Crystal & Functional & Volume per atom [A^3/atom] \\
\hline
zincblende BeSe & SevenNet-l3i5 (machine-learned potential) & 17.4 \\